Calculated properties

InN (P4$_2$/mnm), -0.5% biaxial strain in the (001) plane by B3PW91 → theoretical smallest direct gap 1.136 eV; vs measured: unstrained InN (wurtzite, P63mc): band gap = 0.7 eV (298 K, approximate)
KAg$_3$HgC$_6$N$_6$ (P312) by DSH → theoretical smallest direct gap 5.814 eV
KLuTe$_2$ (R$\bar{3}$m) by CAM-B3LYP → theoretical smallest direct gap 5.796 eV
CIF$_3$ (Cmc2$_1$), +1.5% biaxial strain in the (010) plane by HSE06+D3 → theoretical smallest direct gap 4.797 eV, energy relative to the unstrained cell -0.317 meV/atom, mean in-plane stress, positive in tension 0.141 GPa